Calculated properties

Q: What does r2SCAN-D4/SMD//B3LYP-D4 give for the aqueous cleavage of the Si-F bond of Si(OSiH3)3-F (a cluster model of fluorinated SiO2) by H3PO4 (3 further explicit waters, etchant at 1 mol/L, associative path) (remark: this method missed its lab check)?
A: The Gibbs energy of the intermediate relative to the separated reactants (adduct, 25 °C) is 31.7 kJ/mol.